Computed values

rev-vdW-DF2 predicts that Ru(0001) with adsorbed CH₃C(C)CHC(CH₃)CO has a nearest surface Ru distance from adsorbate C of 1.97 Å, a nearest surface Ru distance from adsorbate O of 2.08 Å, a longest C–C bond in the adsorbed species of 1.51 Å and a d(C–O) in the adsorbate of 1.30 Å.